First-principles data

Crystal	Symmetry	System	Method	Remark	Result
Si3Ge (P-4m2) with V on 2.08% of the Si sites (7.5×10²⁰ cm⁻³)	-	ordered alloy, periodic array of neutral dopants, site beside 2 Si and 2 Ge, at the undoped r2SCAN lattice, site symmetry mm2, no spin-orbit coupling	HSE06 on r2SCAN geometries	not checked against measurements; another form is close in energy, and other methods may prefer it	ΔE$_{VBM}$ (doped minus undoped, host cores aligned) -0.163 eV; fraction of spectral weight preserved at the valence band edge 79 %; V contribution to the valence band maximum 10 %; spin splitting at the top of the valence band (E$_{minority}$ − E$_{majority}$) 0.166 eV; change in CBM energy due to doping, with the host atom cores as reference 0.064 eV; Bloch character retained by the conduction band edge 87 %
amorphous indium gallium zinc oxide with an atomic ratio of In:Ga:Zn = 1:1:2	-	O atom (bonded to 1 In, 1 Ga and 2 Zn; 3.17 Å from the defect) at an O vacancy holding one H (charge -1; as H on metal; the missing O was bonded to 2 In and 2 Zn; nearest metals Zn at 1.9 Å, In at 2.1 Å, Zn at 2.7 Å, In at 3.0 Å and Ga at 3.2 Å)	r2SCAN meta-GGA	such values missed their lab check; a learned potential made the glass; metals trap two of the electrons, and in HSE06 such forms are almost never as stable as charge +1	C_Q (e²qQ/h) of ¹⁷O -4.07 MHz; quadrupole asymmetry parameter η 0.56
wurtzite ZnO(10-10) bearing 11.9 F per nm² after fluorination	-	surface O atom (bonded to 2 Zn, and to Al of the adsorbate; 1.5 Å below the adsorbate-free surface's top heavy atom) beside reacted AlMe2Cl (split into C2H6Al (on F, O and Zn) and Cl (on Zn)), surface concentration Γ = 0.75 nm⁻²	PBEsol ΔSCF on r2SCAN+rVV10 geometries	its lab check passed, but had no case like this; the surface is metastable, as it has a lower form; other products may be lower	E$_{B}$(O 1s) (adsorbate-free surface E$_{vac}$ = 0, calibrated to one experimental line) 537.33 eV; O 1s binding energy shift relative to the substrate peak 0.13 eV
rutile SnO2	P42/mnm	Nb on Sn's site next to a vacancy of Sn, charge -2, spin 1/2, about C1 symmetry, nucleus: O with 3 Sn at 2.07 to 2.08 Å, 2.62 Å from the atom with the most spin	HSE06 hybrid DFT	-	p contribution to the site's PAW-sphere spin magnetisation 0.058 electrons
α-Al$_{2}$O$_{3}$	R-3c	Ni in an interstitial position, neutral defects, 1 × 10²⁰ cm⁻³, directionally averaged	r2SCAN + T-matrix and Boltzmann transport	this method missed its lab check	κ$_{L}$ (300 K, massless defect, IFC perturbation only) 27.1 W/m-K
Ta substituting for Si at the coincidence interface of Si-terminated CoSi2(111) with Ta-terminated WC-type TaN(0001)	-	site of lowest segregation energy, one solute atom per 0.86 nm², near-coincidence match of 7:12 surface cells, in-plane rotation 10.9°, misfit accommodated by straining TaN -2.2% and -2.2%	r2SCAN meta-GGA	an idealized interface, with no sites tried inside the TaN	solute-to-nearest-Co distance for the Ta solute 2.36 angstrom; solute-to-nearest-Si distance for the Ta solute 2.67 angstrom; Bader charge on the Ta solute atom 1.34 e; magnetic moment of the Ta solute (Hirshfeld) 0.00 μB; Voronoi polyhedral volume of the Ta solute atom 14.7 Å3
clean Ge(111)-(2×2) adatom reconstruction	-	reaction B(CH3)3(g) → B(CH3)2* + CH3* (dissociative adsorption; B(CH3)2 goes to the Ge rest atom and CH3 to the Ge adatom) at an adatom and the nearest rest atom (bare Ge and bare Ge), cell cross-section 1.66 nm² parallel to the surface	r2SCAN+rVV10	not checked against measurements	adsorption energy before reaction, E(adsorbed) − E(separated) -0.45 eV; energy of the product relative to the separated reactants -0.63 eV; E(product, best site found) − E(separated reactants) -0.91 eV
SiO2 on Si(110)	-	Si atom (bonded to 3 Si at 2.32 to 2.39 Å; 2.3 Å from the defect's centre; 2.8 Å into the Si from the interface) at a Si vacancy (charge 0; 2.9 Å into the Si from the interface) in a stack	HSE06 hybrid DFT	one small model of the interface	ground-state Si partial charge from intrinsic atomic orbitals -0.12 e
β-ZrF4(-111)	-	reaction Zr(HCOO)2* + F* + HCOOH(g) → Zr(HCOO)3* + HF(g) at a top Zr atom (originally bonded to 6 F), 1.80 nm² cell	r2SCAN+rVV10	not checked against measurements	reaction energy of ligand uptake -0.10 eV
zinc-blende InP	F-43m	In on P's site, in its lowest form at each charge	HSE06 hybrid DFT	-	lowest eigenvalue of the elastic dipole tensor in charge state -1, with the Fermi level at the VBM (positive for lattice expansion) 4.6 eV; intermediate principal value of the elastic dipole tensor (positive = expansive) for charge state -1, Fermi level at the VBM 10.6 eV; largest principal value of the elastic dipole tensor in charge state -1 with the Fermi level at the VBM (positive for lattice expansion) 10.6 eV
non-crystalline Ga$_{2}$O$_{3}$	-	O atom (bonded to 3 Ga; 3.21 Å from the defect) at an O vacancy (charge +2; the missing O was bonded to 3 Ga; nearest metals Ga at 2.1 Å, Ga at 2.2 Å, Ga at 3.0 Å, Ga at 3.1 Å and Ga at 3.3 Å)	LAK on r2SCAN geometries	such values missed their lab check; a learned potential made the glass	C_Q (e²qQ/h) of ¹⁷O 5.53 MHz
reaction Ti(C6H6)2(g) + 4 SiH3Cl(g) → TiSi2(s) + C6H6(g) + 2 SiCl2(g) + 3 C2H2(g) + 6 H2(g)	-	-	RPBE//rev-vdW-DF2	this method missed its lab check, putting depositions too far uphill	ΔE$_{elec}$ of reaction 7.16 eV; reaction free energy at 200 °C with each gas at 1 bar 2.07 eV; reaction free energy at 300 °C with each gas at 1 bar 1.12 eV; reaction free energy at 400 °C with each gas at 1 bar 0.16 eV